Computed values

Compound  Space group  System  Method  Result
Ti2CuAg3  P-6m2  -  HSE06  DOS near E<sub>F</sub> (about ±0.2 eV) 0.579 states/eV per atom
orthorhombic NiGe  Pnma  -1% uniaxial strain along [001]  PBEsol  DOS near E<sub>F</sub> (about ±0.2 eV) 0.288 states/eV per atom; total energy per atom referenced to zero strain 0.461 meV atom⁻¹; σ (uniaxial, tension positive) -1.145 GPa